When a Si dangling bond back-bonded to three C atoms near the interface of SiO2 on the polar faces of 4H-SiC (model 3) (0.6 Å into the 4H-SiC from interface 1, the Si face, (0001), of 4H-SiC against SiO2, total charge 0, reaction: Si• + HF → Si-F + H) is calculated with r2SCAN+rVV10 (remark: one path at one site in one model; the released atom ends up bonded, not free; not checked against measurements), the activation energy of the forward reaction is 1.02 eV, the barrier height for the reverse reaction is 3.71 eV and the energy difference between final and initial states, E_f − E_i is -2.68 eV.